Calculated properties

Crystal & System & Theory & Remark & Result \\
\hline
amorphous Ga-Zn oxide (Ga:Zn = 2:1) & O atom (bonded to 2 Ga and 1 Zn; 3.02 Å from the defect) at an O vacancy holding one H (charge -1; as H on metal; the missing O was bonded to 2 Ga and 1 Zn; nearest metals Ga at 1.6 Å, Zn at 1.8 Å, Ga at 3.1 Å, Zn at 3.4 Å and Ga at 3.5 Å) & DFT-r2SCAN & such values missed their lab check; a learned potential made the glass; metals trap two of the electrons & C_Q(¹⁷O) 2.86 MHz; electric-field-gradient (EFG) asymmetry η 0.89 \\
zinc blende boron nitride & silicon at an interstitial site, neutral & PBEsol (partly with r²SCAN force constants) + T-matrix & not checked against measurements; from a small supercell, whose images affect the defect strongly & minimum resonant phonon-scattering frequency, sharp or broad, from the phase shifts δ(ω) 5.4 THz \\